Calculated properties

- ordered CaIn0.5Ga0.5 (P4/mmm): r2SCAN mean Bader charge (Ca) 1.30 e, mean Bader charge (In) -1.22 e, mean Bader charge (Ga) -1.38 e
- Br2 F2 Os1 (Cmmm): r²SCAN+rVV10 mean Bader charge (Os) 1.60 e, mean Bader charge (Br) -0.17 e, mean Bader charge (F) -0.63 e
- C10H10N4O8U (P-1): r²SCAN+rVV10 mean Bader charge (U) 3.07 e, mean Bader charge (C) 0.80 e, mean Bader charge (O) -1.16 e, mean Bader charge (N) -1.29 e, mean Bader charge (H) 0.34 e
- Na3 Sc1 Tb2 Te6 (C2/m): r²SCAN+rVV10 mean Bader charge (Na) 0.85 e, mean Bader charge (Tb) 1.78 e, mean Bader charge (Sc) 1.73 e, mean Bader charge (Te) -1.31 e
- I5 P1 Pu4 (C2/m): r²SCAN+U mean Bader charge (Pu) 1.37 e, mean Bader charge (P) -1.88 e, mean Bader charge (I) -0.72 e
- Rb2U2SnTe6 (C2/m): r²SCAN+rVV10 mean Bader charge (Rb) 0.80 e, mean Bader charge (U) 1.76 e, mean Bader charge (Sn) 0.77 e, mean Bader charge (Te) -0.98 e
- Zr8C3Sb2N3 (P-3m1): r2SCAN mean Bader charge (Zr) 1.79 e, mean Bader charge (C) -2.08 e, mean Bader charge (Sb) -1.08 e, mean Bader charge (N) -1.97 e
- Cu3 Sr4 Zn1 (Pmm2): r2SCAN mean Bader charge (Sr) 1.21 e, mean Bader charge (Cu) -1.23 e, mean Bader charge (Zn) -1.14 e
- Au1 La2 Sn1 (Amm2): r2SCAN mean Bader charge (La) 1.46 e, mean Bader charge (Au) -1.57 e, mean Bader charge (Sn) -1.36 e
- Cl5 Hg2 K1 (Cmcm): r²SCAN+rVV10 mean Bader charge (K) 0.87 e, mean Bader charge (Hg) 0.94 e, mean Bader charge (Cl) -0.55 e
- Br2 Ca6 Cl1 N3 (P-3m1): r2SCAN mean Bader charge (Ca) 1.44 e, mean Bader charge (N) -2.03 e, mean Bader charge (Br) -0.85 e, mean Bader charge (Cl) -0.87 e
- Ba4 O10 Pd2 Pt1 (P21/c): r2SCAN mean Bader charge (Ba) 1.61 e, mean Bader charge (Pd) 1.41 e, mean Bader charge (Pt) 1.47 e, mean Bader charge (O) -1.07 e
- CsInTe2 (C2/c): r²SCAN+rVV10 mean Bader charge (Cs) 0.79 e, mean Bader charge (In) 0.83 e, mean Bader charge (Te) -0.81 e
- Br2 Np1 O1 (Cm): r²SCAN+rVV10 mean Bader charge (Np) 2.34 e, mean Bader charge (O) -1.20 e, mean Bader charge (Br) -0.57 e
- La3 Pt3 Si7 (Amm2): r2SCAN mean Bader charge (La) 1.56 e, mean Bader charge (Pt) -1.91 e, mean Bader charge (Si) 0.15 e
- Al1 La12 Ni5 (Immm): r2SCAN mean Bader charge (La) 0.77 e, mean Bader charge (Ni) -1.48 e, mean Bader charge (Al) -1.81 e
- Au6 Mg1 Zn5 (Immm): r2SCAN mean Bader charge (Mg) 1.64 e, mean Bader charge (Au) -0.77 e, mean Bader charge (Zn) 0.59 e
- Cs3 F7 Ti1 (P4/mbm): r2SCAN mean Bader charge (Cs) 0.93 e, mean Bader charge (Ti) 2.53 e, mean Bader charge (F) -0.76 e
- HfAs8O18 (C2/c): r2SCAN mean Bader charge (Hf) 2.85 e, mean Bader charge (As) 2.39 e, mean Bader charge (O) -1.22 e
- ordered Sc0.125Ga0.875N (Cm): r2SCAN mean Bader charge (Sc) 1.89 e, mean Bader charge (Ga) 1.64 e, mean Bader charge (N) -1.67 e
- Ag2 Mg1 Se4 Sn1 (I-42m): r²SCAN+rVV10 mean Bader charge (Ag) 0.32 e, mean Bader charge (Mg) 1.64 e, mean Bader charge (Sn) 1.30 e, mean Bader charge (Se) -0.90 e
- Ag2 Al1 Ba6 (Fmmm): r²SCAN+rVV10 mean Bader charge (Ba) 0.77 e, mean Bader charge (Ag) -1.48 e, mean Bader charge (Al) -1.67 e
- Co2 Ni6 Ti1 (C2/m): r2SCAN mean Bader charge (Ti) 1.42 e, mean Bader charge (Co) -0.03 e, mean Bader charge (Ni) -0.23 e
- Tb5C2Br9 (P21/c): r²SCAN+rVV10 mean Bader charge (Tb) 1.85 e, mean Bader charge (C) -1.46 e, mean Bader charge (Br) -0.70 e